Calculated properties

4H-silicon carbide, iridium at an interstitial site, ground-state structure at each charge state q by hybrid DFT (HSE06) (remark: not checked against measurements) -> formation enthalpy change ΔH_f of the defect (q = +1, E_F = E_VBM) at -1.5% hydrostatic volumetric strain 458 meV, formation enthalpy change ΔH_f of the defect (q = +1, E_F = E_VBM) at +1.5% hydrostatic volumetric strain -442 meV, formation energy at -2% (001) biaxial strain relative to the unstrained crystal, charge state +1, Fermi level at the valence band maximum 1151 meV, formation energy at +2% (001) biaxial strain relative to the unstrained crystal, charge state +1, Fermi level at the valence band maximum -904 meV, formation enthalpy change of the defect in charge state +1 with uniaxial loading along [100] to -1% strain, preferred orientation, Fermi energy at the valence-band edge 264 meV, formation enthalpy change of the defect in charge state +1 with uniaxial loading along [100] to +1% strain, preferred orientation, Fermi energy at the valence-band edge -181 meV
InGaZnO4 (P2/m), Co on Ga's site, with its cations ordered, in its lowest form at each charge by hybrid DFT (HSE06) (remark: the supercell may bias an open shell's anisotropy; not checked against measurements) -> ΔE^f (q = 0, hydrostatic, ΔV/V_0 = -1.5%) 3 meV, ΔE^f (q = 0, hydrostatic, ΔV/V_0 = +1.5%) -3 meV, formation enthalpy change of the defect in charge state 0 with -2% equibiaxial strain in the (001) plane 11 meV, formation enthalpy change of the defect in charge state 0 with +2% equibiaxial strain in the (001) plane 0 meV, strain-induced shift in formation energy for charge state q = 0, uniaxial stress along [100], ε = -1% -9 meV, strain-induced shift in formation energy for charge state q = 0, uniaxial stress along [100], ε = +1% 8 meV
gallium(III) nitride, cobalt replacing gallium, ground-state structure at each charge state q by hybrid DFT (HSE06) (remark: not checked against measurements) -> formation enthalpy change ΔH_f of the defect (q = -1, E_F = E_VBM) at -1.5% hydrostatic volumetric strain 37 meV, formation enthalpy change ΔH_f of the defect (q = -1, E_F = E_VBM) at +1.5% hydrostatic volumetric strain -39 meV, formation energy at -2% (001) biaxial strain relative to the unstrained crystal, charge state -1, Fermi level at the valence band maximum 2 meV, formation energy at +2% (001) biaxial strain relative to the unstrained crystal, charge state -1, Fermi level at the valence band maximum -173 meV, formation enthalpy change of the defect in charge state -1 with uniaxial loading along [100] to -1% strain, preferred orientation, Fermi energy at the valence-band edge -36 meV, formation enthalpy change of the defect in charge state -1 with uniaxial loading along [100] to +1% strain, preferred orientation, Fermi energy at the valence-band edge -42 meV
bixbyite indium sesquioxide (Ia-3), hydrogen at an interstitial site neighboring carbon replacing oxygen, ground-state structure at each charge state q by hybrid DFT (HSE06) (remark: not checked against measurements) -> formation enthalpy change ΔH_f of the defect (q = +1, E_F = E_VBM) at -1.5% hydrostatic volumetric strain 143 meV, formation enthalpy change ΔH_f of the defect (q = +1, E_F = E_VBM) at +1.5% hydrostatic volumetric strain -149 meV, strain-induced change in formation energy of the defect in charge state +1 with the Fermi level at the valence band maximum, most favourable orientation, (001) biaxial strain of -2% -153 meV, strain-induced change in formation energy of the defect in charge state +1 with the Fermi level at the valence band maximum, most favourable orientation, (001) biaxial strain of +2% -370 meV, formation enthalpy change of the defect in charge state +1 with uniaxial loading along [110] to -1% strain, preferred orientation, Fermi energy at the valence-band edge -38 meV, formation enthalpy change of the defect in charge state +1 with uniaxial loading along [110] to +1% strain, preferred orientation, Fermi energy at the valence-band edge -122 meV
beta-silicon nitride, vanadium replacing silicon, ground-state structure at each charge state q by hybrid DFT (HSE06) (remark: the supercell may bias an open shell's anisotropy; not checked against measurements) -> ΔE^f (q = 0, hydrostatic, ΔV/V_0 = -1.5%) 137 meV, ΔE^f (q = 0, hydrostatic, ΔV/V_0 = +1.5%) -135 meV, formation enthalpy change of the defect in charge state 0 with -2% equibiaxial strain in the (001) plane 186 meV, formation enthalpy change of the defect in charge state 0 with +2% equibiaxial strain in the (001) plane -239 meV, change in defect formation energy at -1% strain under uniaxial stress along [100] for charge state 0, most favorable orientation 13 meV, change in defect formation energy at +1% strain under uniaxial stress along [100] for charge state 0, most favorable orientation -48 meV
BN (F-43m), C on B's site, in its lowest form at each charge by hybrid DFT (HSE06) (remark: not checked against measurements) -> formation enthalpy change ΔH_f of the defect (q = +1, E_F = E_VBM) at -1.5% hydrostatic volumetric strain -47 meV, formation enthalpy change ΔH_f of the defect (q = +1, E_F = E_VBM) at +1.5% hydrostatic volumetric strain 46 meV, strain-induced change in formation energy of the defect in charge state +1 with the Fermi level at the valence band maximum, most favourable orientation, (001) biaxial strain of -2% 11 meV, strain-induced change in formation energy of the defect in charge state +1 with the Fermi level at the valence band maximum, most favourable orientation, (001) biaxial strain of +2% 278 meV, formation enthalpy change of the defect in charge state +1 with uniaxial loading along [110] to -1% strain, preferred orientation, Fermi energy at the valence-band edge 29 meV, formation enthalpy change of the defect in charge state +1 with uniaxial loading along [110] to +1% strain, preferred orientation, Fermi energy at the valence-band edge 71 meV
monoclinic hafnium dioxide, hydrogen at an interstitial site neighboring a hafnium monovacancy, ground-state structure at each charge state q by hybrid DFT (HSE06) (remark: not checked against measurements) -> formation enthalpy change ΔH_f of the defect (q = -3, E_F = E_VBM) at -1.5% hydrostatic volumetric strain 144 meV, formation enthalpy change ΔH_f of the defect (q = -3, E_F = E_VBM) at +1.5% hydrostatic volumetric strain -120 meV, formation energy at -2% (001) biaxial strain relative to the unstrained crystal, charge state -3, Fermi level at the valence band maximum 375 meV, formation energy at +2% (001) biaxial strain relative to the unstrained crystal, charge state -3, Fermi level at the valence band maximum -361 meV, change in defect formation energy at -1% strain under uniaxial stress along [100], charge state -3, Fermi level at the VBM 152 meV, change in defect formation energy at +1% strain under uniaxial stress along [100], charge state -3, Fermi level at the VBM -158 meV
zinc-blende Si0.5Ge0.5, rhodium replacing silicon, alloy with ordered site occupancies, energetically preferred defect structure taken separately for each charge by hybrid DFT (HSE06) (remark: the same atoms are lower as another defect; the spin is unsure; not checked against measurements) -> formation enthalpy change ΔH_f of the defect (q = -1, E_F = E_VBM) at -1.5% hydrostatic volumetric strain -23 meV, formation enthalpy change ΔH_f of the defect (q = -1, E_F = E_VBM) at +1.5% hydrostatic volumetric strain 20 meV, strain-induced change in formation energy of the defect in charge state -1 with the Fermi level at the valence band maximum, most favourable orientation, (001) biaxial strain of -2% -372 meV, strain-induced change in formation energy of the defect in charge state -1 with the Fermi level at the valence band maximum, most favourable orientation, (001) biaxial strain of +2% -308 meV, formation enthalpy change of the defect in charge state -1 with uniaxial loading along [110] to -1% strain, preferred orientation, Fermi energy at the valence-band edge -135 meV, formation enthalpy change of the defect in charge state -1 with uniaxial loading along [110] to +1% strain, preferred orientation, Fermi energy at the valence-band edge -162 meV